{"formula": "Sn5Sb", "sg": "P6/mmm", "case": "Sn-119 Mossbauer data", "xc": "r2SCAN", "mean isomer shift against CaSnO3 or SnO2 [mm/s]": 2.63}